Calculated properties

We ran r2SCAN-D4//PBE0-D3(BJ) on the gas-phase reaction [Pb(OMe)2]2 → 2 Pb(OMe)2 (remark: not checked against measurements) and found that its 298 K dissociation enthalpy is 168.8 kJ/mol.